## MnZnSc4Se8 (F-43m)
PBEsol+U results
highest spin magnetic moment among all atomic sites: 4.537 μ_B